DFT results

wurtzite CoO(0001) with 5.7 bridging OH per nm² (a model of cobalt's native oxide), reaction MoCl5 → MoCl4* + Cl* at a full inhibitor layer of acetylacetone (enol) (bound by Hacac + OH* → C5H7O2* + H2O; 2.8 per nm²), 1.40 nm² cell | optB88-vdW//r2SCAN+rVV10 (remark: not checked against measurements; a higher saddle may lie on the way; from a constrained structure, not a true saddle; its electronic state is in doubt; this method nearly closes the oxide's gap) | E_TS relative to the separated reactants -2.26 eV | reaction barrier from the adsorbed state 1.03 eV | transition-state energy difference between the inhibited and uninhibited surfaces (inhibited − uninhibited, each at its best site) 1.69 eV
organosilicate glass (SiCOH) with CH3/Si = 1/3 (Si30C10O55H30 model), reaction Si-CH3 + H2O → Si-OH + CH4 of one molecule with one Si-CH3 bond, mean value for 3 representative bonds | rev-vdW-DF2 on r2SCAN+rVV10 geometries (remark: barely checked against measurements; the glass is a bond-switching model; probably about 0.2 eV too low, to judge by coupled cluster on molecules) | E_TS (vs. free gas + empty glass) 1.74 eV | E_TS − E(lowest state of the molecule beside the bond) 2.12 eV
clean (110) surface of tungsten, reaction [C2H6N]* + Ru(EtCp)2 → EtCp* + [C2H6N]Ru(EtCp) (Ru(EtCp)2 = bis(ethylcyclopentadienyl)ruthenium) at a full inhibitor layer of bis(dimethylamino)dimethylsilane (bound by SiMe2(NMe2)2 → SiC4H12N* + C2H6N*; 1.3 per nm²), slab cell with a surface area of 1.48 nm² | optB88-vdW//r2SCAN+rVV10 (remark: not checked against measurements; from a constrained structure, not a true saddle) | E_TS relative to the separated reactants 3.90 eV | reaction barrier from the adsorbed state 4.80 eV
bare TiN(100), reaction [C4H9S]* + Ru(tmm)(CO)3 → [C4H9S]Ru(tmm)(CO)2* + CO (Ru(tmm)(CO)3 = tricarbonyl(trimethylenemethane)ruthenium) at a full inhibitor layer of butanethiol (bound by BuSH → C4H9S* + ½ H2; 5.6 per nm²), 1.78 nm² cell | rev-vdW-DF2//r2SCAN+rVV10 (remark: not checked against measurements; from a constrained structure, not a true saddle; the reference layer relaxed to a lower form) | E_TS relative to the separated reactants 5.08 eV
clean (0001) surface of cobalt, reaction MoOCl4 → MoCl4* + O*, slab cell with a surface area of 0.84 nm² | optB88-vdW//r2SCAN+rVV10 (remark: r2SCAN+rVV10 missed its lab check on barriers; other bonds change too; the path was followed in a higher electronic state) | E_TS relative to the separated reactants -2.82 eV
amorphous SiO2 with 4.1 OH per nm², reaction [C2H3O2]* + Hf(NEtMe)4 → NEtMe* + [C2H3O2]Hf(NEtMe)3 (Hf(NEtMe)4 = tetrakis(ethylmethylamido)hafnium) at a full inhibitor layer of acetic acid (bound by AcOH + OH* → C2H3O2* + H2O; 3.4 per nm²), less one molecule per cell,, 1.45 nm² cell | ωB97M-V//r2SCAN+rVV10 (remark: not checked against measurements; from a constrained structure, not a true saddle; one patch of a glass that a learned potential made; the slab has a lower form) | E_TS relative to the separated reactants -0.60 eV | reaction barrier from the adsorbed state 0.41 eV
bare Ru(0001), reaction TaCl5 → TaCl4* + Cl* at a full inhibitor layer of aniline (bound by aniline → C6H6N* + ½ H2; 1.9 per nm²), 1.57 nm² cell | r2SCAN+rVV10 (remark: not checked against measurements; a higher saddle may lie on the way; the inhibitors move aside, over an unknown barrier) | E_TS relative to the separated reactants -2.51 eV | reaction barrier from the adsorbed state 0.17 eV | transition-state energy difference between the inhibited and uninhibited surfaces (inhibited − uninhibited, each at its best site) 1.44 eV
OH-terminated amorphous Al2O3 (7.2 OH nm⁻²), reaction [C6H6N]* + Mo(CO)6 → [C6H6N]Mo(CO)5* + CO at a full inhibitor layer of aniline (bound by aniline + OH* → C6H6N* + H2O; 4.5 per nm²), less one molecule per cell,, slab cell with a surface area of 1.11 nm² | HSE06-D3(BJ)//r2SCAN+rVV10 (remark: not checked against measurements; one patch of a glass that a learned potential made; the slab has a lower form) | E_TS relative to the separated reactants 1.23 eV | reaction barrier from the adsorbed state 1.80 eV | energy change of reaction from isolated reactants to adsorbed products 0.49 eV | reaction energy between isolated reactants and isolated products 0.50 eV